DFT results

bare Mo(110), surface Mo atom (bonded to H and 10 Mo; level with the adsorbate-free surface's top heavy atom; one of 2 alike) beside the adsorbed product of the step N2H4 → NHNH2* + H* (N2H4 dissociates at a bond to H), coverage 0.89 per nm² by r²SCAN on r²SCAN+rVV10 geometries (remark: the product may have lower forms) → ground-state partial charge on Mo from Bader analysis 0.08 e, QTAIM charge of Mo in the presence of the core hole, including the hole's charge -0.36 e, initial-state ΔBE(Mo 3d5/2) range across like atoms (max − min) 0.06 eV